DFT results

DFT (LDA) gives 4 Be_Zn in 16-formula-unit wurtzite ZnO (one SQS supercell, lattice and ions fully relaxed) (remark: not checked against measurements; the rock-salt cell is probably only metastable; the rock-salt cell is far from its ideal form; functionals give different forms of the rock-salt cell; the wurtzite cell's phonons weren't tested) an E − ERS of -318.6 meV per formula unit.